Simulation summary

Q: What does LAK on r2SCAN geometries give for a Ga atom (bonded to 4 O; 3.23 Å from the defect) at interstitial H (charge +1; as a hydroxyl; nearest metals Ga at 2.5 Å, In at 2.6 Å, In at 2.7 Å, Ga at 2.9 Å and Zn at 3.0 Å) in a-InGaZnO (In:Ga:Zn = 1:1:2) (remark: such values missed their lab check; a learned potential made the glass)?
A: The ⁷¹Ga quadrupolar coupling constant C_Q is 10.7 MHz.